{"compound": "wurtzite aluminum nitride", "system": "Be incorporated on the Al sublattice paired with C incorporated on the N sublattice, charge -1, spin 1/2, about C3v symmetry, nucleus: Al with 4 N at 1.89 to 1.93 Å, 2.94 Å from the atom with the most spin", "method": "HSE06", "remark": "the isotropic part lacks core polarization", "aluminum-27 A-tensor principal value closest to zero [MHz]": -0.54, "principal ²⁷Al hyperfine coupling of second-largest magnitude [MHz]": -1.91, "largest-magnitude principal value of the ²⁷Al hyperfine tensor [MHz]": -1.91}